monoclinic Ga$_{3}$In$_{2}$N$_{5}$ (space group C2, no. 5) was studied in DFT-PBE, where its mass density equals 6.338 g/cc, its mean NN distance equals 2.014 angstrom, its lattice constant a equals 10.54 angstrom, its unit-cell parameter b equals 4.754 angstrom, its lattice constant c equals 7.463 angstrom and its conventional-cell β equals 134.5 deg.